## monoclinic hafnium oxide (space group P2_1/c, #14), pair made of O-site N and Hf-site Ca, charge +2, spin 1/2, on the O site with 3 Hf at a mean 2.08 Å, about C1 symmetry, nucleus: Ca with 6 O at 2.11 to 2.32 Å and 1 N at 2.49 Å, part of the defect, 2.49 Å from the atom with the most spin
r²SCAN on HSE06 geometries results
eQV_zz/h for ⁴³Ca: -6.57 MHz
Voronoi atomic spin population ρ: 0.001 electrons